{"compound": "Heusler MnRh2Sn", "space_group": "Fm-3m", "method": "PBE", "computed bandgap energy [eV]": 0.00}
{"compound": "MgCd2Se3", "space_group": "P3m1", "method": "HSE06@PBE", "computed bandgap energy [eV]": 1.73}
{"compound": "LaAlO3", "space_group": "P3m1", "expt.": "LaAlO3 (amorphous): band gap 5.6 eV", "method": "rSCAN", "computed bandgap energy [eV]": 2.62}
{"compound": "Cs3Bi", "space_group": "Fm-3m", "system": "fixed Rb3Bi cell", "expt.": "unstrained Cs3Bi (β, Fm-3m): band gap 0.55 eV", "method": "PBE+D3(BJ)", "computed bandgap energy [eV]": 0.79}
{"compound": "InGaS2", "space_group": "P-6m2", "method": "HSE06@PBE", "computed bandgap energy [eV]": 1.77}
{"compound": "Cu2FCl", "space_group": "P4/mmm", "method": "PBE+D3(BJ)", "computed bandgap energy [eV]": 0.00}
{"compound": "rutile TiO2", "expt.": "band gap 3.0 eV (rutile, bulk)", "method": "r²SCAN", "computed bandgap energy [eV]": 2.33}
{"compound": "wurtzite GaN", "space_group": "P63mc", "expt.": "band gap 3.42 eV (direct)", "method": "HSEsol", "computed bandgap energy [eV]": 2.92}